DFT results

Cs2PuI2Cl2 (I4/mmm); r2SCAN+rVV10; E$_f$: -2.0 eV atom⁻¹
C$_{13}$H$_{12}$N$_2$O$_5$ (P$\bar{1}$, triclinic); r2SCAN+rVV10; energy above hull (E$_{hull}$): 333 meV per atom; cohesive energy E$_c$: 4.97 eV atom⁻¹; crystal density: 1.58 g/cm^3
Cd$_2$PdO$_4$ (Pbam, orthorhombic); r2SCAN; energy separation between the two highest valence bands: 0.37 eV
Cs2CaZnF6 (P-3m1); r2SCAN; E$_f$: -3.2 eV atom⁻¹